According to rev-vdW-DF2, substitutional W on the Rh site 3.3 Å below the Si-terminated (011) surface of MnP-type RhSi (cell edges b₀ < a₀ < c₀) has a height of W above the clean surface's top atoms of -3.17 Å, a displacement of W from the lattice site of 0.17 Å, a distance from W to the nearest Si of 2.50 Å, a distance from W to the nearest Rh of 2.77 Å, a Bader charge of W of 0.36 e and a largest displacement of a host atom of 0.15 Å.

At the rev-vdW-DF2 level, W in place of one Si atom 4.5 Å below the Si-terminated hexagonal MoSi2(10-11) surface shows a height of W above the clean surface's top atoms of -4.54 Å, a displacement of W from the lattice site of 0.07 Å, a distance from W to the nearest Mo of 2.61 Å, a distance from W to the nearest Si of 2.64 Å, a Bader charge of W of 0.26 e and a largest displacement of a host atom of 0.10 Å.

According to rev-vdW-DF2, W in place of one N atom 4.8 Å below the N-terminated ε-TaN(10-11) surface (W displaced from the lattice site after relaxation) (remark: metastable, as a structure with a displaced host atom lies over 1 eV lower) has a height of W above the clean surface's top atoms of -4.32 Å, a displacement of W from the lattice site of 0.92 Å, a distance from W to the nearest N of 2.29 Å, a distance from W to the nearest Ta of 2.30 Å, a Bader charge of W of -0.41 e and a largest displacement of a host atom of 0.72 Å.